First-principles data

formula	symmetry	case	theory	remark	result
alpha-Al2O3	R-3c	Ga on Al's site, net spin 1 μB at charge -1 and 0 μB at charge -2	DD-r²SCAN	one charge is never the lowest (negative U); such values missed their lab check	emission width at 0 K (hole capture at charge -2) 0.72 eV
GeSi3	P-4m2	Ba on Ge's site, an ordered alloy	DD-RSH-CAM	a charge may not be stable; a further charge may be stable; this method missed its lab check	lowest stable charge -2 e